{"compound": "bare wurtzite ZnO(10-10)", "system": "ordered monolayer of the phosphonic acid C11H23O3P (R-PO(OH)2 → RPO3H* + H*, R = undec-10-enyl, H* on a surface anion), 2.39 molecules per nm², 2 per cell", "method": "rev-vdW-DF2", "remark": "this kind of calculation missed its lab check; such tilts were far too large; protons moved, so the layer isn't quite the equation's product", "mean tilt of the tails from the surface normal [degrees]": 65.5}
{"compound": "pristine α-Al2O3(1-102)", "system": "ordered monolayer of the thiol C6H6S (R-SH → RS* + H*, R = phenyl, H* on a surface anion), 4.11 molecules per nm², 2 per cell", "method": "rev-vdW-DF2", "remark": "this kind of calculation missed its lab check; such tilts were far too large", "mean tilt of the tails from the surface normal [degrees]": 41}
{"compound": "clean Co(0001)", "system": "ordered monolayer of the carboxylic acid C7HF5O2 (R-COOH → RCOO* + ½ H2, R = pentafluorophenyl), 3.81 molecules per nm², 2 per cell", "method": "rev-vdW-DF2", "remark": "this kind of calculation missed its lab check; such tilts were far too large", "mean tilt of the tails from the surface normal [degrees]": 2.5}
{"compound": "clean h-La2O3(0001) surface", "system": "ordered monolayer of the phosphonic acid C10H6F17O3P (R-PO(OH)2 → RPO3H* + H*, R = 1H,1H,2H,2H-perfluorodecyl, H* on a surface anion), 3.74 molecules per nm², 2 per cell", "method": "rev-vdW-DF2", "remark": "this kind of calculation missed its lab check; such tilts were far too large; protons moved, so the layer isn't quite the equation's product; includes a rearrangement of the surface", "mean tilt of the tails from the surface normal [degrees]": 10.5}